Computed values

1. Cd2ZnHgS4 (Pc), 2 + 2 superlattice: DFT (PBEsol) formation energy -0.54 eV/atom